DFT results

monoclinic Cd2Hg3S6Zn in Cm, monoclinic
functional: PBEsol
shear modulus (VRH average): 18.09 GPa
Young's modulus (Voigt–Reuss–Hill average): 49.49 GPa
Poisson's ratio (Hill): 0.368
longitudinal sound velocity vl (polycrystalline): 3.722 km s⁻¹
vt (polycrystal): 1.702 km s⁻¹
θD^el: 197.9 K

BaPdGaSi2 in I4mm
functional: PET-OMAD-S (machine-learned potential)
shear modulus (VRH average): 38.61 GPa
Young's modulus (Voigt–Reuss–Hill average): 98.76 GPa
elastic modulus C11: 121.9 GPa
elastic modulus C12: 49.38 GPa
elastic modulus C13: 52.70 GPa
elastic modulus C33: 117.4 GPa

AlGa4Sb2As3 in Cm
functional: PET-OMAD-S (machine-learned potential)
shear modulus (VRH average): 33.73 GPa
Young's modulus (Voigt–Reuss–Hill average): 84.55 GPa
highest Γ-point phonon frequency of the simulation cell: 343.7 cm⁻¹
mixing energy relative to Al5Sb2As3 and Ga5Sb2As3 in the Cm structure: -2.066 meV per atom
Poisson's ratio (Hill): 0.253
empirical Vickers hardness estimate: 5.093 GPa

CsY2TlSe4 in P-6m2
functional: PET-MAD-S 1.6 (machine-learned potential)
shear modulus (VRH average): 23.06 GPa
Young's modulus (Voigt–Reuss–Hill average): 57.46 GPa
elastic modulus C11: 70.47 GPa
elastic modulus C12: 21.75 GPa
elastic modulus C13: 21.40 GPa
elastic modulus C33: 69.02 GPa